Calculated properties

Formula & Symmetry & Case & Theory & Linear thermal expansion at 300 K in dynamics under a universal potential [10⁻⁶/K] \\
\hline
tetragonal SrMn$_2$O$_4$ & I4$_1$/a, No. 88 & temperature: 1600 & PET-OMat, by classical dynamics at 300 K & 13.3 \\
tetragonal LaYOs$_4$P$_4$ & P4/mmm, No. 123 & temperature: 1600 & PET-MAD, by classical dynamics at 300 K & 9.6 \\
NbNi2Be3 & P6/mmm & temperature: 1600 & PET-MAD, by classical dynamics at 300 K & 10.6 \\
monoclinic BaCdSb & C2/m, No. 12 & temperature: 1200 & PET-MAD, by classical dynamics at 300 K & 21.1 \\
monoclinic Ba$_3$Be$_2$Si$_2$O$_9$ & C2, No. 5 & temperature: 1200 & PET-MAD, by classical dynamics at 300 K & 12.6 \\
monoclinic LaCeNp$_2$O$_6$ & Pm, No. 6 & temperature: 1600 & PET-OMat, by classical dynamics at 300 K & 29.1 \\
tetragonal YB$_2$C$_2$ & P4/mbm, No. 127 & temperature: 2400 & PET-MAD, by classical dynamics at 300 K & 5.0 \\
TlAlSi2Te6 & P1 & temperature: 800 & PET-MAD, by classical dynamics at 300 K & 14.6 \\
LiYScIr & F-43m & temperature: 1600 & PET-MAD, by classical dynamics at 300 K & 13.4 \\
CePt4Al4 & P4/nmm & temperature: 1600 & PET-OMat, by classical dynamics at 300 K & 14.2 \\
orthorhombic Cs$_2$ZnCl$_2$F$_2$ & Pnma, No. 62 & temperature: 800 & PET-MAD, by classical dynamics at 300 K & 43.1 \\
tetragonal CaCu$_4$MgO$_8$ & I$\bar{4}$, No. 82 & temperature: 1600 & PET-MAD, by classical dynamics at 300 K & 13.2 \\